Calculated properties

| Formula | Space group | Case | Theory | Remark | Result |
|---|---|---|---|---|---|
| TiSi2 | Fddd | Sb on Ti's site, rich limits set by the pure elements or spontaneous vacancies, ignoring other compounds | RPBE on r2SCAN geometries | not checked against measurements | solution energy of Sb under Ti-rich conditions, relative to bulk Sb 5.15 eV; solution energy of Sb under Si-rich conditions, relative to bulk Sb 3.60 eV |
| SiO2 (amorphous, OH surface density 4.1/nm²) | - | etch step (*O)SiF3 + HF(g) + MeOH(g) → *OH + CH3OH(g) + SiF4(g) (HF breaking the last Si-O back bond, with MeOH as the proton's relay; once the site has reacted with 2 HF), reaction site: Si, initial bonds to F: 1.56, 1.57 and 1.57 Å, to O: 1.60 Å, bond broken: 1.60 Å, cell area: 1.45 nm² | r2SCAN+rVV10 | not checked against measurements; one patch of a glass that a learned potential made; one site of one small amorphous model; the surface is metastable, as it has a lower form | combined adsorption energy E_ads of both molecules in the pre-reaction complex (negative if favourable) -1.40 eV; ΣE(isolated products) − ΣE(isolated reactants) 0.11 eV; ΔE on going from isolated reactants to isolated products at the preferred site among those tested -0.20 eV; ΔE_rxn from isolated reactants to adsorbed products (before desorption) -1.06 eV |
| amorphous multicomponent oxide with In, Ga and Zn cations in a mole ratio of 4:1:1 | - | 12 Ga atoms, sample 6, generated by quenching, no defect introduced | DFT (r2SCAN) | not checked against measurements; a learned potential made the glass | one-sigma scatter of initial-state 1s BE shifts among Ga atoms 0.13 eV; minimum minus mean Ga 1s binding energy in the initial-state approximation -0.28 eV; max. initial-state Ga 1s BE shift (vs. the mean of these Ga atoms) 0.14 eV |
| attack of HF2⁻, accompanied by NH4⁺, that cleaves the Si–O bond of Si(OSiH3)(OH)F-OSiH3 (a molecular model of SiO2) in water | - | with 3 extra water molecules treated explicitly, 1 mol L⁻¹ preassembled etchant, via an associative pathway | ωB97M-V/SMD//B3LYP-D4 | this method missed its lab check; the vibrations don't confirm a saddle | electronic energy of TS2 (H transfer) relative to the separated reactants -41.2 kJ mol⁻¹ |
| monoclinic ZrO2 | P21/c | Cr on Zr's site, charge 0, spin 1, about C1 symmetry, nucleus: Zr with 7 O at 2.06 to 2.28 Å, 3.27 Å from the atom with the most spin | hybrid DFT (HSE06) | hardly checked against measurements for such a metal; the isotropic part is numerically unsure by about 3 MHz; the isotropic part lacks core polarization | A(⁹¹Zr) principal value (smallest in magnitude) -4.37 MHz; intermediate-magnitude principal value of the ⁹¹Zr hyperfine tensor -4.96 MHz; zirconium-91 principal hyperfine coupling (largest in magnitude) -6.31 MHz |
| fluorinated α-Al2O3(0001), θ(F) = 10.2 nm⁻² | - | reaction Al* + 3 F* + 3 H2O(g) → Al vacancy + Al(OH)3(g) + 3 HF(g) at a top Al atom (originally bonded to 3 F and 3 O), restructured surface, 1.37 nm² supercell | r2SCAN+rVV10 | this method missed its lab check on which materials etch; the surface has many rebuilt forms, and lower ones may exist | overall ΔE per removed atom 6.25 eV |
| monoclinic hafnium(IV) oxide | P2_1/c | Lu-S pair (Lu_{Hf}–S_{O}), charge 0, spin 1/2, on the O site with 3 Hf at a mean 2.08 Å, about C1 symmetry, nucleus: Lu with 6 O at 2.14 to 2.31 Å and 1 S at 2.89 Å, part of the defect, 2.89 Å from the atom with the most spin | PBEsol on HSE06 geometries | this charge is never the stable one; the isotropic part lacks core polarization | isotropic ¹⁷⁵Lu hyperfine coupling a 19.4 MHz; anisotropic ¹⁷⁵Lu hyperfine constant b (A∥ = a + 2b) 8.64 MHz |
| copper dialuminide (CuAl2) | I4/mcm | unsupported 0.8-nm-thick nanosheet with (100) faces, made, atomic layers: 8, termination: Al on both faces, as-cut spacing to next Al layer: 1.09 Å, adsorbate: ordered H on top face, coverage: 3.5 atoms/nm², temperature: 300 K, transport direction: [001] | DFT (r2SCAN) | not checked against measurements | ballistic Landauer conductance per unit width at μ − EF = -0.2 eV 7.62 G₀/nm; ballistic Landauer conductance per unit width at μ − EF = -0.1 eV 7.40 G₀/nm; ballistic Landauer conductance per unit width at μ − EF = +0.1 eV 6.77 G₀/nm; ballistic Landauer conductance per unit width at μ − EF = +0.2 eV 6.84 G₀/nm |
| indium gallium oxide (amorphous, 2 In per 1 Ga) | - | In atom (bonded to 6 O; 3.72 Å from the defect) at an O vacancy holding one H (charge +1; as H on metal; the missing O was bonded to 1 In and 2 Ga; nearest metals Ga at 1.9 Å, Ga at 2.5 Å, In at 2.6 Å, In at 2.9 Å and Ga at 3.6 Å) | HSE06 on r2SCAN geometries | such values missed their lab check, which had only other elements; a learned potential made the glass | nuclear quadrupole interaction constant C_Q(¹¹⁵In) 175 MHz |
| single Ru atom adsorbed on the Ir(111) surface at 1/4 ML Cl coverage | - | - | r2SCAN+rVV10 | this method missed its lab check on metal adatoms; a lower site may have been missed; the adatom is metastable, as it's lower once it enters or rearranges the surface; the slab's magnetism may be an artefact; the added element's arrangement is assumed | E_ads (vs. isolated atom, negative = bound) -5.801 eV |
| hafnium(IV) carbide (HfC) | Fm-3m | Pd impurity, chemical potentials bounded by the elemental phases or spontaneous vacancy formation, competing compounds not considered | DFT (r2SCAN) | this method missed its lab check; this route is in doubt | activation energy for Hf-vacancy-mediated diffusion at equilibrium under Hf-rich conditions, referenced to the most stable site 14.09 eV; equilibrium activation energy for diffusion by the Hf vacancy mechanism, relative to its most stable site (C-rich limit) 10.51 eV |
| 4H-carborundum | - | C-Mg pair (C_{Si}–Mg_{Si}), 4H polytype, charge +1, spin 3/2, on the hexagonal site of Si and the quasi-cubic site of Si, about Cs symmetry, nucleus: Si with 4 C at 1.85 to 1.89 Å, 4.48 Å from the atom with the most spin, mean of 2 alike | hybrid DFT (HSE06) | the isotropic part lacks core polarization | ²⁹Si isotropic hyperfine coupling constant 10.1 MHz; anisotropic ²⁹Si hyperfine constant b (A∥ = a + 2b) -0.64 MHz |
| reaction Rh(CH2CHCHCH2)(Cp)* + O* → Rh(CH2CHCHCH2)* + cyclo[CH(O)CHCHCHCH]* on Rh(111) | - | - | harmonic transition-state theory on optB88-vdW//rev-vdW-DF2 | the same calculation in rev-vdW-DF2 missed its lab check on barriers; an adsorbate's ring lies on the surface, and has nearly left its metal; a lower path, on which other bonds change too, may exist; only an estimate, as no saddle converged | log₁₀(k1/s⁻¹), forward step, per site with θ = 1 for each adsorbed reactant, T = 200 °C -3.4; log₁₀(k1/s⁻¹), forward step, per site with θ = 1 for each adsorbed reactant, T = 300 °C -0.6; log₁₀(k1/s⁻¹), forward step, per site with θ = 1 for each adsorbed reactant, T = 400 °C 1.3 |
| rhodium aluminide (RhAl) | Pm-3m | vacancy-mediated Na diffusion, Rh-site species + V_Rh pair, chemical-potential range cut off by elemental precipitation or spontaneous vacancies, stability against other compounds not imposed | PBEsol on r2SCAN geometries | the same calculation in r2SCAN missed its lab check; an upper bound; diffusion in real samples may be far faster | Q with thermal equilibrium vacancies (Rh-rich limit) 5.30 eV; Q with thermal equilibrium vacancies (Al-rich limit) 3.37 eV |
| indium gallium oxide (amorphous, 1 In per 1 Ga) | - | Ga atom (bonded to 4 O; 3.73 Å from the defect) at an O vacancy (charge +2; the missing O was bonded to 1 In and 2 Ga; nearest metals In at 2.4 Å, Ga at 2.9 Å, In at 3.3 Å, Ga at 3.4 Å and Ga at 3.5 Å) | LAK on r2SCAN geometries | such values missed their lab check; a learned potential made the glass; includes a lasting rearrangement of the glass | C_Q (e²qQ/h) of ⁷¹Ga 8.6 MHz |
| β-gallium sesquioxide | - | Be-Ge pair (Be_{Ga}–Ge_{Ga}), charge state 0, at the Ga site coordinated by 4 O at 1.84–1.87 Å | DFT (r2SCAN) | such values missed their lab check, which had only other elements | initial-state chemical shift of the gallium 2p binding energy for one atom 2.9 Å from the centre of the defect, referenced to the perfect lattice 0.05 eV; initial-state chemical shift of the gallium 2p binding energy for one atom 3.5 Å from the centre of the defect, referenced to the perfect lattice -0.12 eV; initial-state EB(defective) − EB(pristine) for Ga 2p, averaged over 2 atoms 4.1 Å from the defect center -0.09 eV; initial-state chemical shift of the gallium 2p binding energy for one atom 4.4 Å from the centre of the defect, referenced to the perfect lattice -0.17 eV; initial-state chemical shift of the gallium 2p binding energy for one atom 4.6 Å from the centre of the defect, referenced to the perfect lattice 0.26 eV |